Calculated properties

formula; symmetry; method; volume [Å³/atom]
CsTaWO5F2; P1; r²SCAN+rVV10; 16